zinc-blende ZnSe in F-43m, Au on Zn's site, in its lowest form at each charge
functional: hybrid DFT (HSE06)
remark: a charge isn't stable at this strain; not checked against measurements
charge transition level ε(+1/0) relative to the VBM at +2% biaxial strain in the (001) plane, most favorable defect orientation: -0.011 eV